{"compound": "solid C24H54Ge3O3 (SMILES C[C](C)(C)[Ge]1([C](C)(C)C)[O][Ge]([C](C)(C)C)([C](C)(C)C)[O][Ge]([C](C)(C)C)([C](C)(C)C)[O]1)", "system": "molecular crystal, SG R-3c, 2 f.u./primitive cell, hypothetical packing modeled on the Si analog", "method": "rev-vdW-DF2", "remark": "this method missed its lab check on differences between like compounds; this functional's sublimation energies depend on the pseudopotentials", "static sublimation energy (no vibrations) [kJ/mol]": 152.5, "sublimation enthalpy at 298 K (estimated as the static energy minus 2RT) [kJ/mol]": 147.6, "energy to separate the crystal into unrelaxed molecules [kJ/mol]": 156.8, "energy change of a free molecule on relaxing from its shape in the crystal [kJ/mol]": -4.3}
{"compound": "F-43m InP containing 6.1×10²⁰ cm⁻³ of Ga_In defects (3.12% of In sites)", "system": "periodic doping with neutral atoms, cell held at the pristine r2SCAN+rVV10 size and shape", "method": "r2SCAN", "remark": "not checked against measurements", "mean linear lattice strain if the cell were freed [%]": -0.240, "linear lattice strain per dopant density [Å³]": -3.91, "computed change in the band gap from the dopants' lattice strain alone [eV]": 0.042}
{"compound": "N on Si's site with added H near the interface of SiO2 on Si0.75Ge0.25(001) strained to Si", "system": "in the Si0.75Ge0.25, 8.1 Å away from interface 1", "method": "HISS", "remark": "one site in one model; not checked against measurements", "binding energy (positive if bound) relative to a free H atom (charge +1 before and after) [eV]": 2.33}
{"compound": "SiH4* → SiH3* + H* step on a NiSi(111) slab with Ni/Si termination and 1.9 Me-amd per nm² already adsorbed", "system": "1.54 nm² cell, Me-amd: N,N'-dimethylacetamidinate", "method": "harmonic transition-state theory on optB88-vdW//rev-vdW-DF2", "remark": "the same calculation in rev-vdW-DF2 missed its lab check on clean surfaces' barriers; an adsorbed state may be short-lived; the search may have missed a lower arrangement of the layer", "log10 of the forward rate constant in s⁻¹ (200 °C)": 5.3, "log10 of the forward rate constant in s⁻¹ (300 °C)": 6.2, "log10 of the forward rate constant in s⁻¹ (400 °C)": 6.8}